Computed values

ZrNb2Mo (#123)
functional: MACE-MPA-0 (machine-learned potential)
bulk modulus: 160 GPa

Nb3VMo2Al2 (#5)
functional: PET-OMAD-S (machine-learned potential)
bulk modulus: 167 GPa

Sr3Pd2As3 (#63)
functional: PET-MAD-S 1.6 (machine-learned potential)
bulk modulus: 52 GPa

Y3Lu3Ru4Ni2 (I4/mmm)
functional: PBEsol
bulk modulus: 120 GPa

Ag2CuSbSe4 (I-42m)
functional: MACE-MPA-0 (machine-learned potential)
bulk modulus: 46 GPa

Sr2Sb2O7 (#36)
functional: SevenNet-l3i5 (machine-learned potential)
bulk modulus: 106 GPa

Fe2Pt2Ni3 (I4/mmm)
functional: PET-OMat-S (machine-learned potential)
bulk modulus: 178 GPa

ordered Ba0.5Sr0.5Se0.75Te0.25 (#139)
functional: HSE06
bulk modulus: 38 GPa